compound & theory & remark & transition-state Nb–N bond length for the bond being broken [Å] & q$_{ads}$(TS), net Bader charge [e] & E$_{ZPE}$(TS) − E$_{ZPE}$(IS) [eV] \\
\hline
reaction Nb(CH3NCH2)(N(CH3)2)* → Nb(N(CH3)2)* + CH3NCH2* on Si-terminated NbSi2(10-12) & rev-vdW-DF2 & the saddle has no imaginary mode on a rigid slab & 3.40 & -0.24 & -0.06 \\